{"compound": "Li4CdAl3", "space_group": "P-4m2", "method": "DFT-r2SCAN", "ħω_p [eV]": 5.25, "rms Fermi velocity ⟨v_F²⟩^(1/2) [×10⁵ m/s]": 9.56, "product of resistivity and mean free path [×10⁻¹⁶ Ω m²]": 18.3, "ħω_p,min [eV]": 5.09, "maximum plasma frequency [eV]": 5.32, "figure of merit ρλ along the optimal transport axis [×10⁻¹⁶ Ω m²]": 17.5}
{"compound": "LiMoO2", "space_group": "C2/m", "method": "r2SCAN+U", "shear modulus [GPa]": 42.8, "elastic modulus (E) [GPa]": 113, "lateral contraction ratio ν": 0.32, "mass density [g/cm3]": 5.53, "hydrostatic bulk modulus [GPa]": 101, "universal elastic anisotropy index": 1.1}
{"compound": "gallium tantalate", "space_group": "Pnc2", "method": "DFT-r2SCAN", "electron mass parallel to the a-axis [m₀]": 0.76, "electron effective mass along c [m₀]": 1.7, "conduction-band effective mass along b [m₀]": 4.7}
{"compound": "La2RuRh3Ge4", "space_group": "P-4m2", "method": "DFT-r2SCAN", "number of electrons in occupied 5d states per La atom": 2.1, "lanthanum 5d band centre (filled states only, Fermi level at zero) [eV]": -2.78, "number of electrons in occupied 4f states per La atom": 0.2, "lanthanum 4f band centre (filled states only, Fermi level at zero) [eV]": -2.09, "number of electrons in occupied 4d states per Ru atom": 7.4, "ruthenium 4d band centre (filled states only, Fermi level at zero) [eV]": -2.41}
{"compound": "orthorhombic bismuth tantalate", "method": "DFT-r2SCAN", "Pugh's ductility index (B/G)": 2.15, "P-wave velocity VP [km/s]": 4.33, "transverse acoustic velocity [km/s]": 2.32, "average elastic wave velocity vm [km/s]": 2.59, "θD [K]": 321, "minimal lattice thermal conductivity (k_min) [W/mK]": 0.86}
{"compound": "LiSr2Al(CN2)4", "space_group": "C2/c", "method": "DFT-r2SCAN", "cell volume per atom [A^3/atom]": 14.2}
{"compound": "In2VCl5", "space_group": "Imm2", "method": "r2SCAN+U+rVV10", "site-projected magnetic moment of V [μB]": 1.65}
{"compound": "Ba2FeTeO6", "space_group": "C2/m", "method": "DFT-HSE06", "calculated band-gap energy [eV]": 2.45}
{"compound": "MnInF5", "space_group": "C2/c", "method": "r2SCAN+U", "electron effective mass [m₀]": 0.54}
{"compound": "Tl3CdNi2F9", "space_group": "P-3m1", "method": "r2SCAN+U", "ΔEf [eV atom⁻¹]": -2.21}
{"compound": "ZrCd3", "space_group": "Pm-3m", "method": "DFT-r2SCAN", "Zr–Cd nearest-neighbor distance [Å]": 3.10}
{"compound": "Cs2KMnCl6", "space_group": "I4/mmm", "method": "r2SCAN+U+rVV10 shifted to the HSE06 gap", "refractive index in the long-wavelength limit": 1.75, "electronic contribution to the dielectric constant": 3.06, "n(589 nm)": 1.74, "long-wavelength birefringence": 0.109, "birefringence (λ = 589 nm)": 0.212, "photon energy at which the direct absorption coefficient reaches 1 μm⁻¹ [eV]": 1.73}
{"compound": "Ca2AlVO5", "space_group": "Cm", "method": "r2SCAN+U", "number of electrons in occupied 3p states per Al atom": 0.7, "occupied Al 3p band center relative to the valence band maximum [eV]": -5.59, "number of electrons in occupied 3d states per V atom": 3.2, "occupied V 3d band center relative to the valence band maximum [eV]": -2.68, "number of electrons in occupied 2p states per O atom": 5.2, "occupied O 2p band center relative to the valence band maximum [eV]": -4.44}
{"compound": "Sc4AgAu5", "space_group": "P4/mmm", "method": "DFT-r2SCAN", "worst-axis resistivity scaling figure of merit ρ0 × λ [×10⁻¹⁶ Ω m²]": 12.6}
{"compound": "Pb2EuAl3O8", "space_group": "Pn-3m", "method": "DFT-r2SCAN", "number of electrons in occupied 6s states per Pb atom": 1.8, "occupied Pb 6s band center relative to the valence band maximum [eV]": -5.66, "number of electrons in occupied 6p states per Pb atom": 0.9, "occupied Pb 6p band center relative to the valence band maximum [eV]": -2.52, "number of electrons in occupied 5d states per Eu atom": 1.1, "occupied Eu 5d band center relative to the valence band maximum [eV]": -2.74}
{"compound": "C12H19Ga", "space_group": "P-1", "method": "r2SCAN+rVV10", "compression modulus [GPa]": 10}